Computed values

Compound & Symmetry & System & Functional & Result \\
\hline
Ca$_3$Cu$_2$O$_5$ (calcium copper oxide) & Immm & (010) slab, film thickness 7.6 Å & WC & electron affinity 3.9 eV \\
Cd2Ir2Al3Sn & Cm & - & DFT-PBEsol & formation energy -0.4 eV/atom \\
TaNiSi (tantalum nickel silicide) & R$\bar{3}$m & (11$\bar{2}$0) slab, film thickness 7.7 Å & HSE12s & theoretical band gap 0.0 eV \\
AgCu$_3$Hg$_2$S$_8$Si$_2$ & P1 & - & DFT-HSE06 & volume 20 Å³/atom \\